LuSc$_2$InN$_4$ (space group I4/mmm) was studied in AK13, where its hole effective mass (harmonic mean over directions) equals 0.466 m0.
Within DFT (PBEsol), LaNaSeTe (space group R-3m) is found to have a hole effective mass (harmonic mean over directions) of 1.447 m0.
Zr$_3$PbO$_8$ (space group P-43m) was studied in DFT (PBEsol) (remark: doubtful), where its hole effective mass (harmonic mean over directions) equals 1.433 m0.
Within r2SCAN+D3(BJ), Mg2Zn2SnGeO8 (space group C2/m) (remark: doubtful) is found to have a hole effective mass (harmonic mean over directions) of 1.755 m0.
Sc$_3$Y$_2$Al$_2$N$_7$ (space group R-3m) was studied in TASK, where its hole effective mass (harmonic mean over directions) equals 0.460 m0.
Sc$_3$In$_3$AlN$_7$ (space group R3m) was studied in r2SCAN meta-GGA, where its hole effective mass (harmonic mean over directions) equals 0.543 m0.
Within DFT-LDA, VN$_2$F$_4$ (space group P-1) (remark: doubtful) is found to have a hole effective mass (harmonic mean over directions) of 6.311 m0.
Within rMGGAC, BeHg$_2$STe$_2$ (space group P3m1) is found to have a hole effective mass (harmonic mean over directions) of 0.232 m0.
MgY2HfO6 (space group R-3) was studied in DFT (PBEsol), where its hole effective mass (harmonic mean over directions) equals 1.333 m0, its VRH shear modulus G equals 70.37 GPa, its VRH Young's modulus equals 175.2 GPa, its elastic modulus C$_{11}$ equals 321.1 GPa and its elastic modulus C$_{12}$ equals 125.7 GPa.
Na$_4$HCl$_2$Br (space group P2/m) was studied in vdW-DF-cx, where its hole effective mass (harmonic mean over directions) equals 2.034 m0.
MoAuLiO₄ (space group I4̄) was studied in PBEsol+U (remark: doubtful), where its hole effective mass (harmonic mean over directions) equals 2.869 m0.
Within r2SCAN meta-GGA, Cs2ZnF4 (space group I4/mmm) (remark: doubtful) is found to have a hole effective mass (harmonic mean over directions) of 4.848 m0.